rhombohedral Sc2GaAl2N5 (space group R-3m) was studied in GGA-PBEsol, where its bulk modulus B0 equals 232 GPa.
Within GGA-PBEsol, trigonal Mn2Fe5Co (space group P3m1) is found to have a bulk modulus B0 of 319 GPa.
trigonal Sr2CaO3 (space group P-3m1) was studied in SevenNet-l3i5+D3(BJ) (machine-learned potential), where its bulk modulus B0 equals 91 GPa.
Pb3GeO8 (space group P2) was studied in r²SCAN, where its bulk modulus B0 equals 154 GPa.